Simulation summary

Formula & Case & Functional & Remark & Result \\
\hline
clean (0001) face of Al$_2$O$_3$ in the alpha phase & Cl atom (bonded to B, and to Al of the surface; one of 2 alike) of intact adsorbed BCl3, adsorbed at an areal density of 0.73/nm² & r2SCAN ΔSCF on r2SCAN+rVV10 geometries & its lab check passed, but had no case like this; at best metastable, as a reacted form is lower; a bond of the surface opens & Cl 2p3/2 binding energy (referenced to the vacuum level of the adsorbate-free surface, calibrated to one measured line) 205.60 eV \\
the aqueous reaction H2O + H8O6Si4 (SMILES O[Si]1(O)O[SiH2]O[SiH2]O[SiH2]O1) → Si(OH)3(OSiH2OSiH2OSiH2OH) & undissociated molecules at 1 mol/L in pure water, no explicit solvent & DLPNO-CCSD(T)/CBS//B3LYP-D4 plus ωB97M-V/SMD solvation & checked against only a few measurements & ΔG$_{rxn}$ at 25 °C 32.8 kJ/mol \\
wurtzite beryllium oxide & O-site Cl, charge state +1, free-carrier scattering neglected, defect concentration 1 × 10²⁰ cm⁻³, directionally averaged & r2SCAN + T-matrix and Boltzmann transport & this method missed its lab check on dopants that give free carriers; the defect's scattering is probably a little low & lattice thermal conductivity at 300 K with a boundary scattering length of 20 nm 43.7 W m-1 K-1; lattice thermal conductivity at 300 K with a boundary scattering length of 100 nm 94.5 W m-1 K-1; lattice thermal conductivity at 300 K with a boundary scattering length of 1000 nm 154 W m-1 K-1 \\
AlN glass & reaction Al-N + NH3 → Al-NH2 + H-N of one molecule with one Al-N bond, at one 1.86 Å bond picked for a low product, with the attacked Al bonded to 4 N, and the leaving N to 4 Al at angles of 94°, 101° and 139° to the bond & r2SCAN on r2SCAN+rVV10 geometries & not checked against measurements; a learned potential made the glass; other bonds change too; the search is unsure in glasses with a metal; includes a lasting rearrangement of the glass & energy of the pre-reaction complex relative to the gas-phase molecule and the bare glass 0.85 eV \\